amorphous mixed oxide of indium, gallium and zinc in the atomic proportions 1:2:1, 11 O atoms (those within 4 Å of the defect) at an O vacancy (charge +2; the missing O was bonded to 2 Ga and 1 Zn; nearest metals Zn at 2.1 Å, Ga at 2.7 Å, Ga at 2.9 Å, Ga at 3.3 Å and Ga at 3.3 Å) by r2SCAN meta-GGA (remark: not checked against measurements; a learned potential made the glass; includes a lasting rearrangement of the glass; without the cell's charged background, about 0.2 eV higher per unit of positive charge) => mean initial-state O 1s core-level shift (CLS) in binding energy vs. the same atoms without the defect -0.02 eV
LiPd [P-6m2, no. 187] by RPBE (remark: not checked against measurements) => a-axis ρ₀λ figure of merit in the constant-mean-free-path approximation 9.38 ×10⁻¹⁶ Ω m², resistivity–mean free path product for transport along c, constant-λ approximation 34.5 ×10⁻¹⁶ Ω m², orientation-averaged ρ₀λ figure of merit in the constant-mean-free-path approximation 12.4 ×10⁻¹⁶ Ω m²
transformation of HF plus Si(OH)3(OHfF3) into Si(OH)4 plus HfF4 under aqueous conditions, in pure water, 1 M undissociated molecules, continuum solvation only by r²SCAN-D4/SMD//B3LYP-D4 (remark: checked against only a few measurements; the continuum hydrates HF too weakly) => ΔG at 25 °C -41.2 kJ mol⁻¹
gas-phase dissociative ionization e⁻ + Cr(acac)3 → Cr(acac)2 + acac⁺ (rearranged) + 2 e⁻, acac: acetylacetonato by PBE0-D3(BJ)//ωB97X-D3(BJ) (remark: not checked against measurements) => thermochemical threshold Eth(0 K) 11.56 eV
gas-phase dissociative electron attachment e⁻ + ZnEt(OtBu) → ZnEt⁻ + OtBu by PBE0-D3(BJ)//ωB97X-D3(BJ) (remark: not checked against measurements) => thermochemical threshold Eth(0 K) 2.89 eV
4H-carborundum, Fe_Si, lowest-energy structure taken separately for each charge by HSE06 hybrid DFT (remark: the spin is unsure; not checked against measurements) => transition level ε(1+/0) measured from the VBM 0.54 eV, pressure derivative of the (+1/0) level position above the valence-band maximum 7 meV/GPa, linear pressure coefficient of E_CBM − ε(+1/0) -5 meV/GPa
the reaction SiH2Br2* → SiHBr2* + H* on Si-terminated Mo3Si(110) by RPBE//rev-vdW-DF2 (remark: it probably has a faster way to split; the top lies below the separated reactants or products) => activation energy from the adsorbed reactant 0.12 eV, ETS relative to the gas-phase reactant -0.70 eV
isolated Ni⁰–Te⁰ atom pair, lowest state identified, atoms colliding head-on, vs. initial relative kinetic energy by scalar-relativistic Hartree-Fock (remark: not checked against measurements) => minimum internuclear distance at a collision energy of 1 eV 2.086 Å, minimum internuclear distance at a collision energy of 3 eV 1.919 Å, minimum internuclear distance at a collision energy of 10 eV 1.653 Å, minimum internuclear distance at a collision energy of 30 eV 1.392 Å, minimum internuclear distance at a collision energy of 100 eV 1.106 Å, minimum internuclear distance at a collision energy of 300 eV 0.872 Å
monoclinic (P21/c) HfO2 with Zr on 50% of the cation sites, with the dopants filling adjacent cation planes in turn, normal to the polar phase's a axis, stress-free, Hf16Zr16O64 cell by HSE06 hybrid DFT => average low-frequency dielectric constant at constant strain 18.1, ε_min^S (static, smallest principal value) 15.2, second-largest principal static permittivity at constant strain 18.6, highest principal static relative permittivity at constant strain 20.4
clean (110)-oriented NiAl surface, C atom (in C2H6In; bonded to 3 H and In; one of 2 alike) of reacted InMe3 (split into C2H6In (on Al and Ni) and CH3 (on Al and Ni)), θ = 1.08 nm⁻² by r²SCAN+rVV10 (remark: other products may be lower) => bonded C–H distance 1.09 Å, bonded C–In distance 2.19 Å, height z (z = 0 at the top heavy atom of the adsorbate-free surface) 3.4 Å
individual In atom on a free-standing 1H-WSe2 membrane with a hole of one W atom and the six Se atoms bonded to it by r²SCAN+rVV10 (remark: not checked against measurements; the empty opening is metastable; the atom falls into the opening, which then holds it; leaving the opening costs more) => trans-sheet penetration energy barrier measured from the as-landed position 0.00 eV
gas-phase reaction SnEtCl3 → SnCl3 + Et by a collision-limit estimate on ωB97M(2)//PBE0-D3(BJ) (remark: not checked against measurements) => log10(k∞,max/s⁻¹) at 200 °C -11.4, log10(k∞,max/s⁻¹) at 300 °C -6.0, log10(k∞,max/s⁻¹) at 400 °C -2.2
amorphous gallium-zinc oxide (1:5 Ga:Zn), Ga atom (neighbours O at 1.82, 1.85, 1.90 and 1.92 Å; nearest metal Zn at 2.82 Å; 4.59 Å from the defect) at an O vacancy holding one H (charge 0; as H on metal; the missing O was bonded to 4 Zn; nearest metals Zn at 1.9 Å, Zn at 1.9 Å, Zn at 1.9 Å, Zn at 2.7 Å and Zn at 2.9 Å) by LAK on r²SCAN geometries (remark: not checked against measurements; a learned potential made the glass; it may ionize in a larger cell; the isotropic part lacks core polarization; this form is never the stable one in HSE06) => ⁶⁹Ga Fermi-contact hyperfine constant 47.5 MHz, smallest-magnitude ⁶⁹Ga A-tensor principal value 45.8 MHz, intermediate-magnitude principal value of the ⁶⁹Ga hyperfine tensor 46.0 MHz, largest-magnitude principal value of the ⁶⁹Ga hyperfine tensor 50.5 MHz
isolated Nb adatom on C40-type NbSi2(10-11) with Si termination, lowest-energy displacement pattern found for the top atoms in the termination's own unit cell by r²SCAN + transition-state theory with r²SCAN vibrations (remark: this method missed its lab check on pure metals' adatoms; its lowest form is Nb on Si's site plus Si adatom; a lower path may exist; uses lower magnetic states in which it wasn't relaxed; this form of the face wouldn't be stable in equilibrium) => log10 of the surface-defect hopping diffusivity in cm²/s at 300 °C, transverse to [010] -18.5, log10 of the mass-transfer surface diffusivity δs·Ds in cm^3/s across [010] at 100 °C, stoichiometric composition -49.8, log10 of the mass-transfer surface diffusivity δs·Ds in cm^3/s across [010] at 300 °C, stoichiometric composition -35.9, log10 of the mass-transfer surface diffusivity δs·Ds in cm^3/s across [010] at 400 °C, stoichiometric composition -32.0
Y-doped wurtzite Al0.83Sc0.17N with Y on 4.17% of cation sites, fully relaxed, single Al38Sc8Y2N48 SQS, single domain by DFT (PBEsol) (remark: the same calculation in r2SCAN+rVV10 missed its lab check) => piezoelectric modulus d33 13.6 pm/V, piezoelectric modulus d31 -5.3 pm/V, piezoelectric modulus d15 -3.5 pm/V, clamped-film piezoelectric coefficient d33,f along c 8.29 pm/V
amorphous mixed oxide of indium, gallium and zinc in the atomic proportions 1:3:6, Zn atom (bonded to 4 O; 3.69 Å from the defect) at interstitial H (charge -1; as a hydroxyl; nearest metals Zn at 2.4 Å, Zn at 2.5 Å, Ga at 2.8 Å, Ga at 2.9 Å and Zn at 2.9 Å) by HSE06 on r²SCAN geometries (remark: such values missed their lab check; a learned potential made the glass; it may ionize in a larger cell; metals trap two of the electrons, and in HSE06 such forms are almost never as stable as charge +1; the sign means little, as η is near 1) => C_Q (e²qQ/h) of ⁶⁷Zn 17.4 MHz
monoclinic gallia, F_O–Va_Ga center, charge +1, spin 3/2, on the Ga site with 4 O at a mean 1.84 Å and the O site with 3 Ga at a mean 1.91 Å, about Cs symmetry, nucleus: Ga with 6 O at 1.91 to 2.12 Å, 4.51 Å from the atom with the most spin by PBEsol on HSE06 geometries (remark: the ground state is unsure; the isotropic part lacks core polarization) => Fermi contact term for ⁶⁹Ga -26.5 MHz, ⁶⁹Ga anisotropic hyperfine parameter b (A∥ = a + 2b) 0.41 MHz
hydrogenated amorphous silicon carbonitride (SiCN:H) with 39% H (modelled as Si36N22C28H54), reaction Si-H + NH3 → Si-NH2 + H2 of one molecule with one Si-H bond, at one 1.49 Å bond picked for a low product, with the attacked Si bonded to 1 H, 2 N and 1 C, and the leaving H to 1 Si by PBE0-D3(BJ) on r²SCAN+rVV10 geometries (remark: barely checked against measurements; the glass is a bond-switching model; other bonds change too; probably about 0.2 eV too low, to judge by coupled cluster on molecules) => barrier height ΔE‡ relative to the infinitely separated molecule and glass 1.14 eV, ETS − E(lowest state of the molecule beside the bond) 1.44 eV
bare W(110), reaction [C7H5O]* + MoCl5 → Cl* + [C7H5O]MoCl4* at a full inhibitor layer of benzaldehyde (bound by benzaldehyde → C7H5O* + ½ H2; 2.0 per nm²), 1.48 nm² cell, gas at 10 Pa by transition-state theory on r²SCAN+rVV10 (remark: not checked against measurements; the product can fall back, so it assumes a further step that takes 1 s; with estimated vibrations) => log10 of net reaction events per site per second at 250 °C, disregarding competing reactions -0.4, log10 of net reaction events per site per second at 400 °C, disregarding competing reactions 1.0, log10 of net reaction events per site per second at 550 °C, disregarding competing reactions 0.4
amorphous indium-gallium oxide (3:1 In:Ga), In atom (bonded to 5 O; 3.31 Å from the defect) at an O vacancy holding two H (charge 0; as two H on metals; the missing O was bonded to 2 In and 2 Ga; nearest metals Ga at 2.1 Å, In at 2.1 Å, Ga at 2.2 Å, In at 2.5 Å and Ga at 3.3 Å) by r2SCAN meta-GGA (remark: such values missed their lab check, which had only other elements; a learned potential made the glass) => nuclear quadrupole interaction constant C_Q(¹¹⁵In) -230 MHz, asymmetry ηQ of the quadrupole coupling tensor 0.88
gaseous Ru(dmae)⁻, quintet, anion of: (2-dimethylaminoethoxo)ruthenium by PBE0-D3(BJ)//ωB97X-D3(BJ) (remark: the singlet is spin-contaminated, so the true gap may differ much) => singlet–quintet electronic energy gap, E(singlet) − E(quintet) 0.41 eV
B- and P-doped silica glass with B:P:Si = 3:2:14 (simulated as Si28B6P4O75), reaction P-O + H2O → P-OH + H-O of one molecule with one P-O bond, at one 1.58 Å bond picked for a low transition state, with the attacked P bonded to 4 O, and the leaving O to 1 P and 1 Si at an angle of 131° to the bond, at the transition state by r²SCAN+rVV10 (remark: the glass is a bond-switching model; other bonds change too; the highest of 3 saddles; the H passes by way of another atom; a higher saddle may lie on the way) => partial charge of the attacked phosphorus from Bader analysis 3.76 e, Bader charge on the leaving O atom -1.52 e, Bader charge on the O atom of the molecule -1.42 e, Bader charge of the transferred hydrogen 0.69 e
gas-phase ion-pair formation e⁻ + In(OMe) → In⁺ + OCH3⁻ + e⁻ by CCSD(T)//ωB97X-D3(BJ) (remark: not checked against measurements) => thermochemical threshold Eth(0 K) 7.68 eV
Al on N's site in a stack of monoclinic ZrO2(010) between TiN(001) electrodes, 2.4 Å from the electrode's outer plane at interface 1, at a site bonded to 5 Ti, 9.2×10¹³ per cm² by r2SCAN meta-GGA (remark: one site in one model; the defect moves or rebonds away from this site; includes another atom's leaving its site; includes a wider rearrangement of the stack; the oxide holds a little charge at the Fermi level; only its sign was checked against measurements) => ΔSBH for electrons (positive = increase in effective work function) -0.10 eV